Simulation summary

Y₂Sc₂Se₃S (space group Pm) ((001) biaxial strain, ε_∥ = -3%, ε_⊥ = 0) was studied in HISS, where its density of states within about 0.2 eV of the Fermi level equals 0.126 states/eV per atom, its energy relative to the unstrained cell equals 26.34 meV/atom and its mean in-plane stress, positive in tension equals -7.051 GPa.
Within TM, Ga₂O₃ (space group R3m) (at the lattice parameters of Al₂O₃) is found to have a computed band gap of 3.19 eV. Experimentally, unstrained Ga2O3 (C2/m) has a band gap of 4.9 eV (bulk).
NbW₂Mo₃ (space group Amm2) was studied in PET-OMAD-S (machine-learned potential), where its formation energy equals -0.03 eV per atom.
Within SOGGA11, B2 RhGa (space group Pm3̄m) (remark: without LO-TO splitting) is found to have a highest zone-center phonon of 160 cm⁻¹.
AuLi (space group I4₁/amd) was studied in WC, where its computed band gap equals 0.00 eV.
AlBNP (space group Pmc2₁) was studied in MACE-MPA-0 (machine-learned potential), where its formation energy equals -0.57 eV per atom.
ZnInGaSe₃Te (space group P1) was studied in DFT (r2SCAN), where its hole mass (harmonic mean over directions) equals 0.329 m_e.
Within DFT (r2SCAN), KIrSe2 (space group P-3m1) is found to have a density of 6.954 g/cm³, a mean distance to the nearest neighbour of 2.719 Å, a lattice constant a of 3.862 Å, a lattice constant c of 7.198 Å and a mean distance from the K site to its 8 nearest neighbours of 3.352 Å.
Within HSEsol, GaAlBN₃ (space group Imm2) is found to have a volume of 8.9 Å³ per atom.
Ba3Sr3As2PBr3 (space group Cm) was studied in DFT-PBEsol (remark: doubtful), where its static dielectric constant equals 14.0.
Pt₆SnPb₅ (space group R32) (-2.25% (0001) biaxial strain) was studied in r2SCAN+SOC, where its volume equals 21.2 Å³ per atom.
Within DFT (r2SCAN), InN (space group R3m) is found to have a computed band gap of 0.00 eV. Experimentally, InN (wurtzite, P63mc) has a band gap of 0.7 eV (298 K, approximate).